the reaction Al(CH3CH(CH2)CH3)3* + Ti(N(CH3)2)2Cl2* → Al(CH3CH(CH2)CH3)3Cl* + Ti(N(CH3)2)2Cl* on Al-terminated Al3Ti(110) was studied in harmonic transition-state theory on rev-vdW-DF2 (remark: this method missed its lab check on barriers), where its log10(kf/s⁻¹) at 200 °C, per site at unit coverages equals 8.8, its log10(kf/s⁻¹) at 300 °C, per site at unit coverages equals 9.9, its log10(kf/s⁻¹) at 400 °C, per site at unit coverages equals 10.6 and its log10 of the backward rate constant in site⁻¹ s⁻¹ at 300 °C and unit coverages equals 8.0. the surface reaction CHNH_ads → CH_ads + NH_ads over Mo(111) was studied in harmonic transition-state theory on r²SCAN+rVV10//rev-vdW-DF2 (remark: the same calculation in rev-vdW-DF2 missed its lab check on barriers), where its log10 of the forward rate constant in s⁻¹ at 200 °C equals 8.6, its log10 of the forward rate constant in s⁻¹ at 300 °C equals 9.4, its log10 of the forward rate constant in s⁻¹ at 400 °C equals 9.9 and its log10 of the backward rate constant in site⁻¹ s⁻¹ at 300 °C and unit coverages equals 1.1. Within harmonic transition-state theory on r²SCAN+rVV10//rev-vdW-DF2, the surface reaction CH3NC(CH3)(O)NCH3_ads → CH3NC(CH3)O_ads + CH3N_ads over Ru(10-11) (remark: the same calculation in rev-vdW-DF2 missed its lab check on barriers) is found to have a log10 of the forward rate constant in s⁻¹ at 200 °C of 8.4, a log10 of the forward rate constant in s⁻¹ at 300 °C of 9.3, a log10 of the forward rate constant in s⁻¹ at 400 °C of 10.0 and a log10 of the backward rate constant in site⁻¹ s⁻¹ at 300 °C and unit coverages of -4.7. the fragmentation of surface-bound Ti(CH2)Cl3 into surface-bound TiCl3 and CH2 on the Si-terminated (021) plane of C49-type TiSi2 (a shortest, b longest) was studied in harmonic transition-state theory on optB88-vdW//rev-vdW-DF2 (remark: the same calculation in rev-vdW-DF2 missed its lab check on barriers), where its log10 of the forward rate constant in s⁻¹ at 200 °C equals 8.3, its log10 of the forward rate constant in s⁻¹ at 300 °C equals 9.1 and its log10 of the forward rate constant in s⁻¹ at 400 °C equals 9.6. Within harmonic transition-state theory on RPBE//rev-vdW-DF2, the dissociation of adsorbed Rh(C2H5)F5 into adsorbed Rh(C2H4)F5 and H on Rh(111) (remark: further bonds break past the saddle) is found to have a log10 of the forward rate constant in s⁻¹ at 200 °C of 0.4, a log10 of the forward rate constant in s⁻¹ at 300 °C of 2.5, a log10 of the forward rate constant in s⁻¹ at 400 °C of 4.0 and a log10 of the backward rate constant in site⁻¹ s⁻¹ at 300 °C and unit coverages of 0.9. Within harmonic transition-state theory on RPBE//rev-vdW-DF2, the reaction MoNI3* → MoI3* + N* on Mo/N-terminated β-Mo2N(001) (remark: the program warned about an electronic state; the barrier may be far too high, as the path may not begin at the reactant's lowest pose; only an estimate, as no saddle converged) is found to have a log10 of the forward rate constant in s⁻¹ at 200 °C of 1.1, a log10 of the forward rate constant in s⁻¹ at 300 °C of 3.1 and a log10 of the forward rate constant in s⁻¹ at 400 °C of 4.6. H atom transfer from adsorbed SiH2Cl to the Si-terminated NbSi2(10-12) surface, leaving SiHCl* was studied in harmonic transition-state theory on RPBE//rev-vdW-DF2, where its log10 of the forward rate constant in s⁻¹ at 200 °C equals 13.0, its log10 of the forward rate constant in s⁻¹ at 300 °C equals 13.1, its log10 of the forward rate constant in s⁻¹ at 400 °C equals 13.1 and its log10 of the backward rate constant in site⁻¹ s⁻¹ at 300 °C and unit coverages equals 8.6. F atom transfer from adsorbed SiF2I to the Si-terminated Mo3Si(110) surface, leaving SiFI* was studied in harmonic transition-state theory on rev-vdW-DF2 (remark: this method missed its lab check on barriers), where its log10 of the forward rate constant in s⁻¹ at 200 °C equals 4.3, its log10 of the forward rate constant in s⁻¹ at 300 °C equals 5.8, its log10 of the forward rate constant in s⁻¹ at 400 °C equals 6.8 and its log10 of the backward rate constant in site⁻¹ s⁻¹ at 300 °C and unit coverages equals 9.2. the CHCC(C)CHCHC* + O* → CCHCHC(C)CC* + OH* step on the (211) surface of Ir was studied in harmonic transition-state theory on rev-vdW-DF2 (remark: this method missed its lab check on barriers), where its log10(kf/s⁻¹) at 200 °C, per site at unit coverages equals -3.6, its log10(kf/s⁻¹) at 300 °C, per site at unit coverages equals -0.7, its log10(kf/s⁻¹) at 400 °C, per site at unit coverages equals 1.3 and its log10 of the backward rate constant in site⁻¹ s⁻¹ at 300 °C and unit coverages equals 1.9. the elementary step cyclo[CH2CH2CH2CH2CH]_ads → cyclo[CH2CH2CH2CHCH]_ads + H_ads at the Al-terminated Al3Ta(110) surface was studied in harmonic transition-state theory on rev-vdW-DF2 (remark: this method missed its lab check on barriers), where its log10 of the forward rate constant in s⁻¹ at 200 °C equals 3.2, its log10 of the forward rate constant in s⁻¹ at 300 °C equals 4.9, its log10 of the forward rate constant in s⁻¹ at 400 °C equals 6.2 and its log10 of the backward rate constant in site⁻¹ s⁻¹ at 300 °C and unit coverages equals 10.4. Within harmonic transition-state theory on optB88-vdW//rev-vdW-DF2, COH* → OH* + C* on Pt(111) (remark: the same calculation in rev-vdW-DF2 missed its lab check on barriers) is found to have a log10 of the forward rate constant in s⁻¹ at 200 °C of -8.4, a log10 of the forward rate constant in s⁻¹ at 300 °C of -4.7, a log10 of the forward rate constant in s⁻¹ at 400 °C of -2.1 and a log10 of the backward rate constant in site⁻¹ s⁻¹ at 300 °C and unit coverages of 7.0.